Calculated properties

Formula; Symmetry; System; lab value; Functional; Formation enthalpy [eV atom⁻¹]
h-boron nitride; P6_3/mmc; initially P63/mmc; formation enthalpy = -254 kJ/mol (hexagonal (graphite-like)); rev-vdW-DF2; -1.35